First-principles data

crystal & symmetry & method & result \\
\hline
F$_{3}$Fe$_{2}$O & Cmcm & r2SCAN+U & principal EFG component V$_{zz}$ at the O site -4.82 ×10²¹ V/m²; η of the EFG at O 0.10; absolute value of eQV_zz/h at the oxygen nucleus 2.98 MHz; highest zero-field quadrupole resonance frequency of the O nuclei 0.893 MHz \\
Cs4CaCd3Cl12 & Im-3m & r2SCAN+rVV10 & principal EFG component V$_{zz}$ at the Cs site 0.85 ×10²¹ V/m²; η of the EFG at Cs 0.00; absolute value of eQV_zz/h at the cesium nucleus 0.071 MHz; highest zero-field quadrupole resonance frequency of the Cs nuclei 0.015 MHz; principal EFG component V$_{zz}$ at the Ca site 0.00 ×10²¹ V/m²; principal EFG component V$_{zz}$ at the Cd site -1.99 ×10²¹ V/m² \\